[r2SCAN+rVV10] VO(PO4) [P4/nmm]: E_hull = 21 meV per atom, E_coh = 5.70 eV atom⁻¹, ρ_calc = 3.38 g/cm³